{"compound": "K2PbZrSe4", "space_group": "P2/m, monoclinic", "system": "As_Se defect (6-fold site), 1-in-16 replacement", "method": "HSE06 hybrid DFT", "computed largest gap near EF [eV]": 0.964, "computed ε(lowest unoccupied) − ε(highest occupied) [eV]": 0.000}
{"compound": "ordered CdSe0.5Te0.5", "space_group": "Pmm2, orthorhombic", "method": "r2SCAN+D3(BJ)-ATM", "computed largest gap near EF [eV]": 0.932, "computed ε(lowest unoccupied) − ε(highest occupied) [eV]": 0.932}